Computed values

## CrLu2SbO7 [No. 15]
r2SCAN+U results
phonon frequency with the largest IR intensity: 388 cm^-1
IR intensity of the strongest mode: 760 km/mol per formula unit
ΣI_IR/V (all modes): 65.48 km/mol per Å³
strongest IR peak intensity normalized to the sum of all IR intensities: 9 %
maximum zone-center phonon frequency without the nonanalytic correction: 806 cm^-1

## Sr2AgInP2H2 [P-4m2]
DFT (r2SCAN) results
remark: with a line 89% as strong at 773 cm⁻¹
phonon frequency with the largest IR intensity: 864 cm^-1

## InAsS [No. 62]
r2SCAN+rVV10 results
phonon frequency with the largest IR intensity: 266 cm^-1
IR intensity of the strongest mode: 310 km/mol per formula unit
ΣI_IR/V (all modes): 10.78 km/mol per Å³
strongest IR peak intensity normalized to the sum of all IR intensities: 39 %
maximum zone-center phonon frequency without the nonanalytic correction: 307 cm^-1

## Li2Ba3Zr(PO4)4 [P-3]
DFT (r2SCAN) results
phonon frequency with the largest IR intensity: 968 cm^-1
IR intensity of the strongest mode: 6273 km/mol per formula unit
ΣI_IR/V (all modes): 53.65 km/mol per Å³
strongest IR peak intensity normalized to the sum of all IR intensities: 31 %
maximum zone-center phonon frequency without the nonanalytic correction: 1187 cm^-1

## BeY6I12 [No. 148]
DFT (r2SCAN) results
phonon frequency with the largest IR intensity: 451 cm^-1
IR intensity of the strongest mode: 3554 km/mol per formula unit
ΣI_IR/V (all modes): 9.67 km/mol per Å³
strongest IR peak intensity normalized to the sum of all IR intensities: 49 %
maximum zone-center phonon frequency without the nonanalytic correction: 467 cm^-1

## SbBrCl2 [Pnma]
r2SCAN+D3 results
phonon frequency with the largest IR intensity: 283 cm^-1
IR intensity of the strongest mode: 237 km/mol per formula unit
ΣI_IR/V (all modes): 4.93 km/mol per Å³
strongest IR peak intensity normalized to the sum of all IR intensities: 39 %
maximum zone-center phonon frequency without the nonanalytic correction: 343 cm^-1

## Rh2CuAgO4 [No. 166]
DFT (r2SCAN) results
phonon frequency with the largest IR intensity: 563 cm^-1
IR intensity of the strongest mode: 2444 km/mol per formula unit
ΣI_IR/V (all modes): 31.97 km/mol per Å³
strongest IR peak intensity normalized to the sum of all IR intensities: 78 %
maximum zone-center phonon frequency without the nonanalytic correction: 699 cm^-1

## LiSr2UO4N [Cmme]
r2SCAN+U results
phonon frequency with the largest IR intensity: 534 cm^-1
IR intensity of the strongest mode: 3458 km/mol per formula unit
ΣI_IR/V (all modes): 68.29 km/mol per Å³
strongest IR peak intensity normalized to the sum of all IR intensities: 37 %
maximum zone-center phonon frequency without the nonanalytic correction: 781 cm^-1

## VGaO4 [No. 12]
r2SCAN+U results
phonon frequency with the largest IR intensity: 489 cm^-1
IR intensity of the strongest mode: 1835 km/mol per formula unit
ΣI_IR/V (all modes): 126.31 km/mol per Å³
strongest IR peak intensity normalized to the sum of all IR intensities: 21 %
maximum zone-center phonon frequency without the nonanalytic correction: 962 cm^-1